At the HSE06@PBE level, a ferroelectric lithium niobate(11-20) slab in R3c (7.6 Å thick) shows a computed E_gap of 4.6 eV. In the lab, bulk LiNbO3 (R3c) shows an optical gap of 3.68 eV (direct, stoichiometric composition).
At the SevenNet-l3i5 (machine-learned potential) level, Cu substituting for Ag in Ta6AuAg in Pm-3 (1 in 4) shows a substitutional energy of -0.7 eV.